Simulation summary

A N<sub>O</sub> center (site 5 of 7) in triclinic BaH<sub>2</sub>SiP<sub>4</sub>O<sub>14</sub> (P-1, no. 2) (7.14% N substitution) was studied in LDA, where its total magnetization of the cell equals 1 Bohr magnetons and its maximum local spin moment equals 0.534 Bohr magnetons.
A Ge<sub>B</sub> center (site 1 of 2) in huntite-type YAl<sub>3</sub>B<sub>4</sub>O<sub>12</sub> (substitution level 1/8) was studied in mBJ, where its total magnetization of the cell equals 1 Bohr magnetons.
A Br<sub>O</sub> center (site 3 of 3) in thortveitite (scandium disilicate) (substitution level 1/21) was studied in AM05, where its total magnetization of the cell equals 1 Bohr magnetons and its maximum local spin moment equals 0.318 Bohr magnetons.
A Ni<sub>Co</sub> center in tetragonal zinc cobaltite (ZnCo<sub>2</sub>O<sub>4</sub>) (I4<sub>1</sub>/amd, no. 141) (substitution level 1/8) was studied in PBEsol, where its total magnetization of the cell equals 0.998 Bohr magnetons and its maximum local spin moment equals 0.808 Bohr magnetons.
Within BEEF-vdW, an Au<sub>Si</sub> center in β-silicon nitride (substitution level 1/18) is found to have a total magnetization of the cell of 0.999 Bohr magnetons and a maximum local spin moment of 0.263 Bohr magnetons.
Within r2SCAN+D3(BJ)-ATM, Bi substituting for Zn (site 2 of 3) in Be4CdZn3Te8 (P3m1) (16.7% Bi) (remark: doubtful) is found to have a total magnetization of the cell of 0.265 Bohr magnetons and a maximum local spin moment of 0.063 Bohr magnetons.
Within TM, a Hg<sub>Ga</sub> center (site 2 of 4) in trigonal Ga<sub>4</sub>Al<sub>4</sub>TeSe<sub>7</sub> (P3m1, no. 156) (substitution level 1/16) (remark: doubtful: the moment doesn't fit the electron count, so bands are partly filled on this k-mesh) is found to have a total magnetization of the cell of 0.771 Bohr magnetons and a maximum local spin moment of 0.045 Bohr magnetons.
Within r2SCAN+D4, a neutral As vacancy (site 3 of 4) in Al3As2Sb (Pm) (48-atom cell) is found to have a total magnetization of the cell of 1 Bohr magnetons and a maximum local spin moment of 0.112 Bohr magnetons.
Within WC, Mo substituting for Al in zinc-blende AlP (F-43m) (1 in 27) (remark: doubtful: the moment doesn't fit the electron count, so bands are partly filled on this k-mesh) is found to have a total magnetization of the cell of 1.754 Bohr magnetons and a maximum local spin moment of 1.068 Bohr magnetons.
A Se<sub>Ag</sub> center in monoclinic AgNCO (P2<sub>1</sub>/m, no. 11) (substitution level 1/8) was studied in r2SCAN+rVV10, where its total magnetization of the cell equals 1 Bohr magnetons and its maximum local spin moment equals 0.332 Bohr magnetons.
A P_O center (site 1 of 9) in US2O9 (P-1) (substituted fraction x = 1/18) was studied in PBEsol, where its total magnetization of the cell equals 1 Bohr magnetons and its maximum local spin moment equals 0.287 Bohr magnetons.
Within LDA, a neutral Zn vacancy (site 4 of 4) in CdZn2Te3 (P3m1) (36-atom cell) (remark: doubtful: the moment doesn't fit the electron count, so bands are partly filled on this k-mesh) is found to have a total magnetization of the cell of 0.755 Bohr magnetons and a maximum local spin moment of 0.115 Bohr magnetons.
Within TASK, a Cd<sub>Y</sub> center (site 1 of 2) in C-type yttrium oxide (substitution level 1/16) is found to have a total magnetization of the cell of 1 Bohr magnetons and a maximum local spin moment of 0.118 Bohr magnetons.
Within SCAN, Y substituting for Ba (8-fold site) in Ba2Sc2O5 (P4/mmm) (1 in 8) (remark: doubtful) is found to have a total magnetization of the cell of 0.185 Bohr magnetons and a maximum local spin moment of 0.008 Bohr magnetons.
A V<sub>Sr</sub><sup>×</sup> center in hexagonal SrIn<sub>2</sub>N<sub>2</sub> (P6<sub>3</sub>/mmc, no. 194) (40 atoms per supercell) was studied in r2SCAN+D3(BJ) (remark: doubtful: the moment doesn't fit the electron count, so bands are partly filled on this k-mesh), where its total magnetization of the cell equals 1.125 Bohr magnetons and its maximum local spin moment equals 0.090 Bohr magnetons.
Within HSE06, a W<sub>Ag</sub> center (5-fold site) in tetragonal Ag<sub>6</sub>GeSO<sub>8</sub> (I4<sub>1</sub>/amd, no. 141) (substitution level 1/12) is found to have a total magnetization of the cell of 1 Bohr magnetons and a maximum local spin moment of 0.576 Bohr magnetons.
A V<sub>Rb</sub><sup>×</sup> center in monoclinic Rb<sub>2</sub>OsF<sub>2</sub>Cl<sub>4</sub> (C2/m, no. 12) (36 atoms per supercell) was studied in r2SCAN, where its total magnetization of the cell equals 9 Bohr magnetons and its maximum local spin moment equals 1.253 Bohr magnetons.
Within LDA, Cu substituting for Zn (next to 4 Se) in Zn4SSe3 (P-4m2) (1 in 16) (remark: doubtful) is found to have a total magnetization of the cell of 0.334 Bohr magnetons and a maximum local spin moment of 0.102 Bohr magnetons.
Within AM05, a neutral Li vacancy (site 6 of 6) in Li6CuB4O10 (P1) (42-atom cell) is found to have a total magnetization of the cell of 1 Bohr magnetons and a maximum local spin moment of 0.566 Bohr magnetons.
Within mBEEF, an I<sub>S</sub> center in orthorhombic silicon disulfide (Ibam, no. 72) (substitution level 1/24) is found to have a total magnetization of the cell of 1.002 Bohr magnetons and a maximum local spin moment of 0.144 Bohr magnetons.
An Ag<sub>Na</sub> center (site 1 of 2) in weberite-type Na<sub>2</sub>Te<sub>2</sub>O<sub>7</sub> (substitution level 1/8) was studied in TASK, where its total magnetization of the cell equals 0.001 Bohr magnetons and its maximum local spin moment equals 0.001 Bohr magnetons.
Within r2SCAN, a Lu<sub>Ba</sub> center in rhombohedral Ba<sub>3</sub>W<sub>2</sub>O<sub>9</sub> (R-3c, no. 167) (substitution level 1/6) is found to have a total magnetization of the cell of 1 Bohr magnetons and a maximum local spin moment of 0.202 Bohr magnetons.
A neutral Sr vacancy in SrZnOTe (P63mc) (32-atom cell) was studied in r2SCAN (remark: doubtful), where its total magnetization of the cell equals 0.222 Bohr magnetons and its maximum local spin moment equals 0.056 Bohr magnetons.
A Cr<sub>Ca</sub> center (11-fold site) in orthorhombic Ca<sub>3</sub>SiO (Imma, no. 74) (substitution level 1/18) was studied in revPBE0, where its total magnetization of the cell equals 4 Bohr magnetons and its maximum local spin moment equals 3.432 Bohr magnetons.
A Fe<sub>S</sub> center (site 1 of 3) in monoclinic zirconium trisulfide (ZrS<sub>3</sub>) (P2<sub>1</sub>/m, no. 11) (4.17% Fe substitution) was studied in LDA, where its total magnetization of the cell equals 2 Bohr magnetons and its maximum local spin moment equals 2.212 Bohr magnetons.
Within SOGGA, a Ru<sub>Mo</sub> center in hexagonal CsMo<sub>3</sub>S<sub>3</sub> (P6<sub>3</sub>/m, no. 176) (substitution level 1/12) (remark: doubtful: the moment doesn't fit the electron count, so bands are partly filled on this k-mesh) is found to have a total magnetization of the cell of 1.331 Bohr magnetons and a maximum local spin moment of 0.376 Bohr magnetons.
Within TASK, C substituting for N (site 2 of 4) in SnSi2N4 (Cc) (1 in 16) is found to have a total magnetization of the cell of 1 Bohr magnetons and a maximum local spin moment of 0.432 Bohr magnetons.
A Ga<sub>Sb</sub><sup>×</sup> center in tetragonal Ga<sub>2</sub>AlPSb<sub>2</sub> (I-4m2, no. 119) (30 atoms per supercell) was studied in DD-PBE0 (remark: doubtful), where its total magnetization of the cell equals 0.500 Bohr magnetons and its maximum local spin moment equals 0.061 Bohr magnetons.
Within MGGAC, a Sn<sub>V</sub> center in monoclinic calcium metavanadate (CaV<sub>2</sub>O<sub>6</sub>) (C2/m, no. 12) (substitution level 1/6) is found to have a total magnetization of the cell of 0.978 Bohr magnetons and a maximum local spin moment of 0.757 Bohr magnetons.
Within PBEsol, a Fe<sub>Te</sub> center in monoclinic tellurium dioxide (TeO<sub>2</sub>) (C2/c, no. 15) (substitution level 1/8) is found to have a total magnetization of the cell of 4 Bohr magnetons and a maximum local spin moment of 3.500 Bohr magnetons.
Within LDA, a V<sub>N</sub><sup>×</sup> center (site 14 of 16) in triclinic ordered Si<sub>1.25</sub>Ge<sub>1.75</sub>N<sub>4</sub> (P1, no. 1) (28 atoms per supercell) (remark: doubtful) is found to have a total magnetization of the cell of 0.498 Bohr magnetons and a maximum local spin moment of 0.198 Bohr magnetons.
Within PBEsol, triclinic Na<sub>3</sub>Sr<sub>3</sub>La<sub>3</sub>O<sub>2</sub>F<sub>16</sub> (P1, no. 1) (intermediate pair configuration) is found to have a total magnetization of the cell of 2 Bohr magnetons, a maximum local spin moment of 0.876 Bohr magnetons and a pairwise interaction energy ΔE<sub>int</sub> (positive = repulsive) of -0.005 eV.